Crystal & Case & Theory & Remark & Result \\
\hline
NH$_2$/NH-terminated β-Si$_3$N$_4$(0001) with 6.0 NH$_2$ nm⁻² and 6.0 NH nm⁻² & surface N atom (bonded to H and Si, and to Si of the adsorbate; donating an H bond to N; level with the adsorbate-free surface's top heavy atom) beside the adsorbed product of the step N-H* + SiH2(NHtBu)2 → N-SiH2(NHtBu)* + tBuNH2, coverage 0.67 per nm² & HSE06 ΔSCF on r2SCAN+rVV10 geometries & its lab check passed, but had no case like this; the product may have lower forms & N 1s core ionization energy (relative to the vacuum level of the surface with no adsorbate, calibrated using one experimental peak) 401.40 eV; nitrogen 1s core-electron binding energy shift (ΔCEBE) from the same level in the substrate 0.97 eV \\
bare (0001)-oriented ruthenium surface & N atom (in N2; bonded to N, and to Ru of the surface) of reacted N2O (split into N2 (on Ru) and O (on Ru)), coverage 0.99 per nm² & RPBE ΔSCF on r2SCAN+rVV10 geometries & other products may be lower & N 1s BE (vs. E$_F$, one-point calibration to experiment) 400.14 eV \\
hydroxylated α-cristobalite SiO$_2$(101) (single silanols, 4.9 OH/nm²) & N atom (in C4H12NOSi; bonded to 2 C and Si; accepting an H bond from O) of the adsorbed product of the step O-SiMe2(NMe2)* + N2O → O-SiMe(NMe2)(OMe)* + N2 (earlier: SiMe2(NMe2)2 binds at O-H and loses NMe2 as HNMe2), coverage 0.61 per nm² & r2SCAN ΔSCF on r2SCAN+rVV10 geometries & its lab check passed, but had no case like this; the product may have lower forms & N 1s core ionization energy (relative to the vacuum level of the surface with no adsorbate, calibrated using one experimental peak) 404.66 eV \\
amorphous HfO$_2$ with 6.7 OH groups/nm² & N atom (bonded to H and 2 C, and to Hf of the surface) of intact adsorbed HNMe2, coverage 0.84 per nm² & r2SCAN ΔSCF on r2SCAN+rVV10 geometries & its lab check passed, but had no case like this; one small patch, and a learned potential made the glass & N 1s core ionization energy (relative to the vacuum level of the surface with no adsorbate, calibrated using one experimental peak) 404.76 eV \\
amorphous InGaZnO4 with 6.9 OH per nm² & N atom (bonded to 3 H, and to Ga of the surface; donating an H bond to O) of intact adsorbed NH3, coverage 0.86 per nm² & HSE06 ΔSCF on r2SCAN+rVV10 geometries & its lab check passed, but had no case like this; one small patch, and a learned potential made the glass; the surface is metastable, as it has a lower form & N 1s core ionization energy (relative to the vacuum level of the surface with no adsorbate, calibrated using one experimental peak) 405.44 eV \\
bare TiN(100) & surface N atom (bonded to 5 Ti, and to Si of the adsorbate; 0.2 Å above the adsorbate-free surface's top heavy atom) beside intact adsorbed SiH(NMe2)3, coverage 0.86 per nm² & PBEsol ΔSCF on r2SCAN+rVV10 geometries & its lab check passed, but had no case like this & N 1s BE (vs. E$_F$, one-point calibration to experiment) 397.55 eV; nitrogen 1s core-electron binding energy shift (ΔCEBE) from the same level in the substrate 0.12 eV \\
amorphous Al$_2$O$_3$ with 7.2 OH groups/nm² & N atom (bonded to H, C and N; donating an H bond to O) of intact adsorbed 1,2,4-triazole, coverage 0.90 per nm² & PBEsol ΔSCF on r2SCAN+rVV10 geometries & one small patch, and a learned potential made the glass; the surface is metastable, as it has a lower form & N 1s core ionization energy (relative to the vacuum level of the surface with no adsorbate, calibrated using one experimental peak) 406.96 eV \\
bare Mo(110) & N atom (bonded to 2 C and Si, and to Mo of the surface; one of 2 alike) of intact adsorbed SiMe2(NMe2)2, coverage 0.89 per nm² & r2SCAN ΔSCF on r2SCAN+rVV10 geometries & its lab check passed, but had no case like this; at best metastable, as a reacted form is lower & N 1s BE (vs. E$_F$, one-point calibration to experiment) 399.91 eV \\
TiN(001)/a-HfO$_2$/TiN(001) MIM structure with 5.2 added oxygen atoms per nm² & N atom (bonded to 1 N at 1.38 Å and 3 Ti at 2.10 to 2.25 Å; bonded to the added N; in the electrode's outer plane) at interstitial N (1.2 Å outside the electrode's outer plane) in a stack & r2SCAN ΔSCF & atoms' shifts narrowly missed their lab check; one small model of the interface; the stack has a lower, rebuilt form; includes a wider rearrangement of the stack & N 1s BE (vs. E$_F$, calibrated to one measured line) 397.82 eV; E$_B$(N 1s) − mean E$_B$(N 1s, defect-free electrode interior) 0.53 eV \\
adsorbate-free Si(100) with buckled Si-Si dimers in a p(2×2) arrangement & N atom (bonded to 2 C and Sn; N-C 1.44 to 1.46 Å, N-Sn 2.06 Å; one of 2 alike) of intact adsorbed Sn(NMe2)4, coverage 0.85 per nm² & HSE06 ΔSCF on r2SCAN+rVV10 geometries & its lab check passed, but had no case like this; at best metastable, as a reacted form is lower & N 1s core ionization energy (relative to the vacuum level of the surface with no adsorbate, calibrated using one experimental peak) 403.16 eV \\